a-SiO2 (4.1 OH/nm²), AlCl3 adsorbed on a full inhibitor layer of (dimethylamino)trimethylsilane (bound by SiMe3(NMe2) + H* → SiC3H9* + C2H7N; 2.8 per nm²), A = 1.45 nm² per cell; HSE06-D3(BJ)//r2SCAN+rVV10 (remark: not checked against measurements; one patch of a glass that a learned potential made; the slab has a lower form); molecular E_ads, negative for exothermic adsorption: -0.96 eV